DFT results

Tl$_2$CrTi$_2$S$_6$ (P$\bar{1}$); r2SCAN; field gradient Vzz (Tl) -11.9 ×10²¹ V/m²; field gradient's asymmetry (Tl) 0.31; field gradient Vzz (Cr) 1.78 ×10²¹ V/m²; field gradient's asymmetry (Cr) 0.22; quadrupole coupling size (Cr) 6.45 MHz; highest NQR line (Cr) 3.25 MHz
LaPd$_3$Al$_2$ (P6/mmm); r2SCAN; states at the Fermi level 0.50 per eV per atom